CuZnS2 (space group Pmc21) by PET-OMAD-S (machine-learned potential) -> formation energy -0.5 eV/atom
Cs2Sn4Cl5Br5 (space group Cm), +2.4% uniaxial strain along [100], other dimensions held by GGA-PBE -> mean distance to the nearest neighbour 2.817 Å, shortest distance from Cs to its first shell of neighbours 3.711 Å, longest distance from Cs to its first shell of neighbours 3.956 Å
Fe2Co3 (space group I4/mmm) by GGA-PBEsol (remark: doubtful: it includes the strain energy of another functional's geometry) -> formation energy 0.0 eV/atom
Cl1 N1 Pt2 (space group P42), biaxial ε_∥ = +1.5%, (001) plane by PET-OMat-S (machine-learned potential) -> volume 22 Å³/atom
Si-II, ε_[110] = +1.5%, uniaxial by GGA-PBEsol -> lowest optical phonon at the zone centre (negative if imaginary) 122.3 cm⁻¹
SnGeSiN4 (space group Cm), +1% biaxial strain in the (001) plane by GGA-PBEsol -> longest distance from N to its first shell of neighbours 2.146 Å, strain normal to the (001) plane -0.372 %
Li1 Na1 Nb1 O6 Ta1 (space group C2), ε_[001] = -0.5%, uniaxial by HSE06@PBE -> computed band gap 5.8 eV
rubidium silver gold sulfide (RbAgAu6S4) (space group Cm) by GGA-PBE (remark: doubtful) -> electron effective mass 0.36 m_e
Bi3 Ge1 Sb1 Te7 (space group P3m1) by rev-vdW-DF2 -> hole mass (harmonic mean over directions) 0.070 m_e
PdSe (space group Fm-3m) by MACE-MPA-0 (machine-learned potential) -> bulk modulus 105 GPa
half-Heusler YPtBi, biaxial ε_∥ = -3%, (111) plane by GGA-PBEsol -> energy relative to the unstrained cell 25.48 meV/atom, mean in-plane stress, positive in tension -5.741 GPa
gallium selenide (GaSe), two-dimensional (2D) nanosheet, biaxially strained in plane by -1.2% by GGA-PBE -> energy relative to the unstrained cell 2.868 meV/atom, mean in-plane stress, positive in tension -1.093 N/m
Cu2Cd2N (space group P4/mmm), at 3 GPa by PET-MAD-S 1.6 (machine-learned potential) -> volume 15 Å³/atom
rock-salt LiCl by GGA-PBE -> static dielectric constant 15 [experiment: static permittivity = 11 (single crystal, 293 K, at 1 MHz)]
B3 In1 N4 (space group Pmm2), P = 1.5 GPa by GFN1-xTB (tight binding) (remark: doubtful: it relaxed to a cell whose proportions differ from the given one's by over 8%) -> volume 10 Å³/atom
manganese iron nitride (Mn2Fe2N) (space group Cmmm) by GGA-PBEsol (remark: doubtful) -> magnetic moment 1.1 μB/atom
ordered Ga0.75Al0.25N (space group P3m1) by DFT-LDA -> electron effective mass 0.23 m_e
ordered W0.5Mo0.5Te2, two-dimensional (2D) nanosheet, biaxially strained in plane by +2.4% by r2SCAN meta-GGA -> electron affinity 4.2 eV
Ca4Cl5F3 (space group P-43m) by r2SCAN meta-GGA -> formation energy -3.1 eV/atom
Ge1 Hf2 O8 Si1 (space group Cmmm) by GGA-PBEsol -> lattice constant a 6.414 Å, lattice constant b 6.555 Å, lattice constant c 5.994 Å, density 7.719 g/cm³, mean distance to the nearest neighbour 1.871 Å
As1 Mn2 P1 S6, two-dimensional (2D) nanosheet, biaxially strained in plane by +1.5% by GGA-PBEsol (remark: doubtful) -> energy relative to the unstrained cell 3.839 meV/atom, mean in-plane stress, positive in tension 1.523 N/m
scandium gallium aluminum oxide (Sc2GaAlO6) (space group Cm), -1.5% strain along the [100] axis, no transverse cell relaxation by GGA-PBEsol -> electron effective mass 0.50 m_e
SnSiO4 (space group P21), +2% biaxial strain in the (001) plane by GGA-PBEsol -> electron effective mass 0.60 m_e
As1 In2 N1 (space group P-4m2) by GGA-PBEsol -> mean Fermi velocity 2.732 10⁵ m/s, shear modulus (Hill average) 26.18 GPa, Young's modulus (Hill average) 71.06 GPa, elastic constant C11 117.7 GPa, elastic constant C12 64.12 GPa, elastic constant C13 69.86 GPa
vanadium titanium germanide (V3Ti2Ge3) (space group P63/mcm) by PET-OMat-S (machine-learned potential) -> shear modulus (Hill average) 67.99 GPa, Young's modulus (Hill average) 175.2 GPa, elastic constant C11 270.5 GPa, elastic constant C12 118.2 GPa, elastic constant C13 53.80 GPa, elastic constant C33 260.0 GPa
Re1 S1 Te1 (space group R3m), biaxial ε_∥ = +2%, (0001) plane by DFT-LDA -> density of states within about 0.2 eV of the Fermi level 0.897 states/eV per atom, mean Fermi velocity 2.581 10⁵ m/s
GeSb2Se4, sheet by DFT-LDA -> mean distance to the nearest neighbour 2.735 Å, height between the outermost atoms 10.19 Å, lattice constant a 3.911 Å, mean distance from the Se site to its first shell of neighbours 2.833 Å
cesium mercury indium bromide (Cs2HgInBr6) (space group Fm-3m), P = 1.5 GPa by PET-OMat-S (machine-learned potential) -> volume 35 Å³/atom
SiSe2 (space group I-42d), on the lattice of GeSe2 by GGA-PBE -> elastic constant C13 11.85 GPa, elastic constant C33 32.35 GPa, elastic constant C44 17.71 GPa, Poisson's ratio (Hill average) 0.145, longitudinal speed of sound in a polycrystal 2.946 km/s, transverse speed of sound in a polycrystal 1.898 km/s
C2 Ge2 Si3 Ta1 (space group Cmm2) by GGA-PBEsol (remark: doubtful: it includes the strain energy of another functional's geometry) -> formation energy 0.3 eV/atom
Al4PSb3 (space group P-4m2) by GGA-PBEsol -> volume 27 Å³/atom
PdFeCo3Ni3 (space group P4mm) by PET-OMat-S (machine-learned potential) (remark: without LO-TO splitting) -> highest zone-center phonon 263 cm-1